At the HSE06 ΔSCF on r2SCAN+rVV10 geometries level, a surface Zn atom (bonded to H and 3 O; 1.1 Å below the adsorbate-free surface's top heavy atom) beside reacted SiH3(NiPr2) (split into C6H16NSi (on O) and H (on Zn)) on ZnO(0001) (wurtzite, hydroxylated, 5.6 bridging OH/nm²) (areal coverage of 0.92 per square nanometer) (remark: its lab check passed, but had no case like this; the slab has an unscreened polarization field; the slab's own field lowers the top's lines by roughly 0.2 eV against the substrate's; its calibration, in a metal, may not carry over; other products may be lower) shows a Zn 2p3/2 core ionization energy (relative to the vacuum level of the surface with no adsorbate, calibrated using one experimental peak) of 1024.03 eV.

At the r2SCAN ΔSCF on r2SCAN+rVV10 geometries level, a surface Zn atom (bonded to 3 S, and to Br of the adsorbate; 0.1 Å below the adsorbate-free surface's top heavy atom) beside reacted HBr (split into Br (on Zn) and H (on S)) on bare zinc-blende ZnS(110) (areal coverage of 0.82 per square nanometer) (remark: its lab check passed, but had no case like this; its calibration, in a metal, may not carry over; other products may be lower) shows a Zn 2p3/2 core ionization energy (relative to the vacuum level of the surface with no adsorbate, calibrated using one experimental peak) of 1026.85 eV.